Simulation summary

Q: What does r2SCAN meta-GGA give for an O atom (bonded to 2 Ga; 2.61 Å from the defect) at interstitial H (charge -1; as H on metal; nearest metals Ga at 1.6 Å, Ga at 1.7 Å, Ga at 2.8 Å, Ga at 3.0 Å and Ga at 3.1 Å) in non-crystalline Ga-Zn oxide of metal composition Ga:Zn = 5:1 (remark: such values missed their lab check; a learned potential made the glass; usually not the lowest form at this charge)?
A: The ¹⁷O quadrupolar coupling constant C_Q is 4.83 MHz and the asymmetry ηQ of the quadrupole coupling tensor is 0.43.

Task: estimate the LAK on r2SCAN geometries result for an O atom (bonded to 1 In and 2 Ga; 3.27 Å from the defect) at interstitial H (charge -1; as a hydroxyl; nearest metals Ga at 2.3 Å, Zn at 2.6 Å, In at 2.7 Å, Ga at 2.7 Å and Ga at 3.0 Å) in a-InGaZnO (In:Ga:Zn = 3:2:1) (remark: such values missed their lab check; a learned potential made the glass; it may ionize in a larger cell; metals trap two of the electrons, and in HSE06 such forms are almost never as stable as charge +1).
Answer: ¹⁷O quadrupolar coupling constant C_Q 4.87 MHz

Task: estimate the HSE06 on r2SCAN geometries result for an O atom (bonded to 3 In and 1 Ga; 3.30 Å from the defect) at an O vacancy holding two H (charge +2; as one H on metal and a hydroxyl; the missing O was bonded to 2 In and 2 Ga; nearest metals Ga at 1.9 Å, In at 2.2 Å, In at 2.3 Å, Ga at 3.3 Å and Ga at 3.5 Å) in amorphous In-Ga oxide (In:Ga = 2:1) (remark: such values missed their lab check; a learned potential made the glass).
Answer: ¹⁷O quadrupolar coupling constant C_Q 2.86 MHz

Task: estimate the r2SCAN meta-GGA result for an O atom (bonded to 3 Ga; 3.66 Å from the defect) at an O vacancy holding two H (charge +2; as one H on metal and a hydroxyl; the missing O was bonded to 2 Ga and 2 Zn; nearest metals Ga at 1.7 Å, Ga at 2.3 Å, Zn at 2.4 Å, Zn at 2.5 Å and Ga at 3.5 Å) in non-crystalline Ga-Zn oxide of metal composition Ga:Zn = 2:1 (remark: such values missed their lab check; a learned potential made the glass).
Answer: ¹⁷O quadrupolar coupling constant C_Q 5.80 MHz and asymmetry ηQ of the quadrupole coupling tensor 0.08

Q: What does r2SCAN meta-GGA give for an O atom (bonded to 2 Ga and 1 Zn; 3.68 Å from the defect) at an O vacancy (charge +2; the missing O was bonded to 2 Ga and 1 Zn; nearest metals Ga at 1.9 Å, Zn at 2.0 Å, Ga at 2.7 Å, Ga at 3.3 Å and Zn at 3.4 Å) in amorphous Ga-Zn oxide (Ga:Zn = 1:1) (remark: such values missed their lab check; a learned potential made the glass; the sign means little, as η is near 1)?
A: The ¹⁷O quadrupolar coupling constant C_Q is 4.82 MHz and the asymmetry ηQ of the quadrupole coupling tensor is 0.96.

Task: estimate the LAK on r2SCAN geometries result for an O atom (bonded to 2 In and 2 Zn at 1.99 to 2.26 Å) in non-crystalline In-Zn oxide of metal composition In:Zn = 1:2 (pristine structure from quench run 5) (remark: such values missed their lab check; a learned potential made the glass).
Answer: ¹⁷O quadrupolar coupling constant C_Q -1.50 MHz

Q: What does r2SCAN meta-GGA give for an O atom (bonded to 2 In and 1 Ga; 3.57 Å from the defect) at an O vacancy holding one H (charge -1; as H on metal; the missing O was bonded to 2 In, 1 Ga and 1 Zn; nearest metals In at 1.7 Å, Ga at 1.8 Å, Zn at 2.3 Å, In at 2.5 Å and Zn at 3.8 Å) in a-InGaZnO (In:Ga:Zn = 4:1:1) (remark: such values missed their lab check; a learned potential made the glass; metals trap two of the electrons, and in HSE06 such forms are almost never as stable as charge +1)?
A: The ¹⁷O quadrupolar coupling constant C_Q is 4.73 MHz and the asymmetry ηQ of the quadrupole coupling tensor is 0.64.

Task: estimate the LAK on r2SCAN geometries result for an O atom (bonded to 1 In, 1 Ga and 1 Zn; 2.25 Å from the defect) at interstitial H (charge +1; as a hydroxyl; nearest metals Ga at 2.4 Å, In at 2.6 Å, Zn at 2.7 Å, Ga at 2.9 Å and Zn at 3.4 Å) in a-InGaZnO4 at a low density of 5.24 g/cm³ (remark: such values missed their lab check; a learned potential made the glass).
Answer: ¹⁷O quadrupolar coupling constant C_Q 4.81 MHz

Task: estimate the HSE06 on r2SCAN geometries result for an O atom (bonded to 1 In, 1 Ga and 1 Zn; 2.98 Å from the defect) at interstitial H (charge -1; as H on metal; nearest metals Ga at 1.6 Å, In at 2.2 Å, Zn at 2.6 Å, Zn at 2.7 Å and Ga at 3.6 Å) in a-InGaZnO (In:Ga:Zn = 1:1:2) (remark: such values missed their lab check; a learned potential made the glass; usually not the lowest form at this charge; includes a lasting rearrangement of the glass).
Answer: ¹⁷O quadrupolar coupling constant C_Q 6.06 MHz

Q: What does r2SCAN with semicore states give for an O atom (bonded to 1 In, 2 Ga and 1 Zn at 1.89 to 2.35 Å) in a-InGaZnO (In:Ga:Zn = 1:2:1) (pristine structure from quench run 8) (remark: such values missed their lab check; a learned potential made the glass)?
A: The ¹⁷O quadrupolar coupling constant C_Q is 3.39 MHz.

Task: estimate the r2SCAN meta-GGA result for an O atom (bonded to 3 In and 1 Zn; 3.34 Å from the defect) at an O vacancy holding two H (charge +2; as one H on metal and a hydroxyl; the missing O was bonded to 4 In; nearest metals In at 2.1 Å, In at 2.3 Å, In at 2.3 Å, In at 2.7 Å and Zn at 3.7 Å) in non-crystalline In-Zn oxide of metal composition In:Zn = 2:1 (remark: such values missed their lab check; a learned potential made the glass).
Answer: ¹⁷O quadrupolar coupling constant C_Q 3.30 MHz and asymmetry ηQ of the quadrupole coupling tensor 0.42

Task: estimate the r2SCAN meta-GGA result for an O atom (bonded to 1 In and 2 Ga; 3.33 Å from the defect) at interstitial H (charge +1; as a hydroxyl; nearest metals Zn at 2.5 Å, Ga at 2.6 Å, In at 2.6 Å, Ga at 2.8 Å and Ga at 2.8 Å) in amorphous In-Ga-Zn oxide (In:Ga:Zn = 1:4:1) (remark: such values missed their lab check; a learned potential made the glass; includes a lasting rearrangement of the glass).
Answer: ¹⁷O quadrupolar coupling constant C_Q 4.74 MHz and asymmetry ηQ of the quadrupole coupling tensor 0.41

Q: What does LAK on r2SCAN geometries give for an O atom (bonded to 4 Zn; 3.41 Å from the defect) at an O vacancy (charge 0; the missing O was bonded to 1 In and 3 Zn; nearest metals Zn at 1.6 Å, Zn at 1.8 Å, Zn at 1.8 Å, In at 2.6 Å and Zn at 3.1 Å) in non-crystalline In-Zn oxide of metal composition In:Zn = 1:3 (remark: such values missed their lab check; a learned potential made the glass)?
A: The ¹⁷O quadrupolar coupling constant C_Q is -2.06 MHz.

Task: estimate the r2SCAN meta-GGA result for an O atom (bonded to 1 In, 1 Ga and 1 Zn; 3.43 Å from the defect) at an O vacancy holding two H (charge 0; as two H on metals; the missing O was bonded to 2 In and 1 Ga; nearest metals Ga at 1.8 Å, In at 2.1 Å, In at 2.5 Å, Ga at 3.0 Å and Zn at 3.0 Å) in a-InGaZnO (In:Ga:Zn = 2:3:1) (remark: such values missed their lab check; a learned potential made the glass).
Answer: ¹⁷O quadrupolar coupling constant C_Q -5.32 MHz and asymmetry ηQ of the quadrupole coupling tensor 0.82

Task: estimate the LAK on r2SCAN geometries result for an O atom (bonded to 1 In and 2 Zn at 1.84 to 2.13 Å) in a-InGaZnO (In:Ga:Zn = 1:1:4) (pristine structure from quench run 5) (remark: such values missed their lab check; a learned potential made the glass).
Answer: ¹⁷O quadrupolar coupling constant C_Q 4.81 MHz

Task: estimate the LAK on r2SCAN geometries result for an O atom (bonded to 2 Ga and 2 Zn; to 1 Ga and 3 Zn without the defect; 1.65 Å from the defect) at an O vacancy with one H 3.9 Å away (charge -1; as H on metal; the missing O was bonded to 1 Ga and 3 Zn; the metals nearest to the vacant site are Ga at 1.6 Å, Zn at 1.6 Å, Ga at 2.0 Å, Ga at 3.2 Å and Ga at 3.3 Å) in a-InGaZnO (In:Ga:Zn = 1:3:2) (remark: such values missed their lab check; a learned potential made the glass; it may ionize in a larger cell; metals trap two of the electrons, and in HSE06 such forms are almost never as stable as charge +1; the sign means little, as η is near 1).
Answer: ¹⁷O quadrupolar coupling constant C_Q 2.65 MHz

Q: What does LAK on r2SCAN geometries give for an O atom (bonded to 2 In and 1 Ga at 1.87 to 2.12 Å) in non-crystalline In-Ga oxide of metal composition In:Ga = 1:1 (pristine structure from quench run 5) (remark: such values missed their lab check; a learned potential made the glass)?
A: The ¹⁷O quadrupolar coupling constant C_Q is 5.73 MHz.

Q: What does r2SCAN with semicore states give for an O atom (bonded to 3 In and 1 Zn at 2.02 to 2.29 Å) in non-crystalline In-Zn oxide of metal composition In:Zn = 5:1 (pristine structure from quench run 6) (remark: such values missed their lab check; a learned potential made the glass)?
A: The ¹⁷O quadrupolar coupling constant C_Q is 3.52 MHz.

Q: What does r2SCAN with semicore states give for an O atom (bonded to 2 Ga and 1 Zn at 1.81 to 1.96 Å) in non-crystalline Ga-Zn oxide of metal composition Ga:Zn = 1:2 (pristine structure from quench run 3) (remark: such values missed their lab check; a learned potential made the glass)?
A: The ¹⁷O quadrupolar coupling constant C_Q is 5.79 MHz.

Q: What does LAK on r2SCAN geometries give for an O atom (bonded to 2 In and 1 Ga at 1.89 to 2.02 Å) in amorphous In-Ga oxide (In:Ga = 1:2) (defect-free, quenched sample 5) (remark: such values missed their lab check; a learned potential made the glass)?
A: The ¹⁷O quadrupolar coupling constant C_Q is 5.56 MHz.

Q: What does r2SCAN meta-GGA give for an O atom (bonded to 3 Ga; 3.16 Å from the defect) (the lower in coupling of 2 such) at interstitial H (charge -1; as a hydroxyl; nearest metals Ga at 2.3 Å, Ga at 2.8 Å, Ga at 2.8 Å, Ga at 2.8 Å and Ga at 3.2 Å) in non-crystalline In-Ga oxide of metal composition In:Ga = 1:5 (remark: such values missed their lab check; a learned potential made the glass; the structure isn't a minimum in HSE06; metals trap two of the electrons, and in HSE06 such forms are almost never as stable as charge +1)?
A: The ¹⁷O quadrupolar coupling constant C_Q is 5.12 MHz and the asymmetry ηQ of the quadrupole coupling tensor is 0.49.

Q: What does r2SCAN meta-GGA give for an O atom (bonded to 2 In and 1 Zn; 3.86 Å from the defect) at an O vacancy (charge +2; the missing O was bonded to 1 In, 1 Ga and 1 Zn; nearest metals Ga at 1.9 Å, Zn at 2.0 Å, In at 2.6 Å, Ga at 3.3 Å and Ga at 3.3 Å) in a-InGaZnO (In:Ga:Zn = 2:1:2) (remark: such values missed their lab check; a learned potential made the glass; includes a lasting rearrangement of the glass)?
A: The ¹⁷O quadrupolar coupling constant C_Q is -4.10 MHz and the asymmetry ηQ of the quadrupole coupling tensor is 0.51.

Task: estimate the r2SCAN meta-GGA result for an O atom (bonded to 3 In; 3.55 Å from the defect) at an O vacancy holding one H (charge +1; as H on metal; the missing O was bonded to 4 In; nearest metals In at 1.9 Å, In at 2.3 Å, In at 2.6 Å, In at 2.8 Å and In at 3.3 Å) in non-crystalline In-Ga oxide of metal composition In:Ga = 3:1 (remark: such values missed their lab check; a learned potential made the glass).
Answer: ¹⁷O quadrupolar coupling constant C_Q 6.53 MHz and asymmetry ηQ of the quadrupole coupling tensor 0.37

Q: What does r2SCAN meta-GGA give for an O atom (bonded to 1 Ga and 3 Zn; 3.87 Å from the defect) at an O vacancy holding one H (charge +1; as H on metal; the missing O was bonded to 4 Zn; nearest metals Zn at 1.9 Å, Zn at 2.0 Å, Zn at 2.0 Å, Zn at 2.4 Å and Zn at 3.1 Å) in non-crystalline Ga-Zn oxide of metal composition Ga:Zn = 1:5 (remark: such values missed their lab check; a learned potential made the glass)?
A: The ¹⁷O quadrupolar coupling constant C_Q is -2.80 MHz and the asymmetry ηQ of the quadrupole coupling tensor is 0.45.